Crystal, Symmetry, System, Functional, Result
ZrIn2, Cmmm, -, r²SCAN, 11 component of the elastic stiffness tensor in Voigt notation 148 GPa; 12 component of the elastic stiffness tensor in Voigt notation 57.3 GPa; 13 component of the elastic stiffness tensor in Voigt notation 67.9 GPa; 22 component of the elastic stiffness tensor in Voigt notation 144 GPa; 23 component of the elastic stiffness tensor in Voigt notation 62.9 GPa; 33 component of the elastic stiffness tensor in Voigt notation 143 GPa
stannite Cu2HgSiTe4, "I-42m, no. 121", -, HSE, calculated minimum direct energy gap 0.88 eV; calculated band gap including spin-orbit coupling 0.62 eV; calculated lowest direct energy gap with spin–orbit effects 0.66 eV
Bi2SnSr2, "Immm, no. 71", -, r²SCAN+rVV10, 11 component of the elastic stiffness tensor in Voigt notation 65.2 GPa; 12 component of the elastic stiffness tensor in Voigt notation 36.8 GPa; 13 component of the elastic stiffness tensor in Voigt notation 18.6 GPa; 22 component of the elastic stiffness tensor in Voigt notation 76.6 GPa; 23 component of the elastic stiffness tensor in Voigt notation 13.5 GPa; 33 component of the elastic stiffness tensor in Voigt notation 78.3 GPa
Mg2Cu3Ge, P63/mmc, -, r²SCAN, "ε″ (interband, 0.5 eV) 26; ε″ (interband, 0.75 eV) 14; ε″ (interband, 1 eV) 19; ε″ (interband, 1.25 eV) 33; ε″ (interband, 1.5 eV) 35; ε″ (interband, 2 eV) 28"
Au2SbSi, "R-3m, no. 166", 121Sb Mössbauer parameters, r²SCAN, Sb Mössbauer isomer shift with respect to InSb -2.89 mm/s; electric quadrupole interaction parameter eQV_zz for antimony 1.42 mm/s; electric field gradient V_zz at Sb -3.25 ×10²¹ V/m²; EFG asymmetry (Sb) 0.00
CuF6Pd2, "P42/mnm, no. 136", -, r²SCAN, n-type DOS effective mass 3.6 mₑ; N_c at 300 K 1.7e+20 cm^-3; gap to the next-higher conduction band in the same spin channel 0.61 eV; effective mass of a hole (m*_h) 3.7 mₑ; valence-band density-of-states effective mass 7.9 mₑ; effective density of states in the valence band at 300 K 5.6e+20 cm^-3
Ca2O16Ti7, "R-3, no. 148", -, r²SCAN, average electron effective mass 6.60 mₑ
O11Ru4Sr4, "P1, no. 1", -, r²SCAN, theoretical density 6.37 g cm⁻³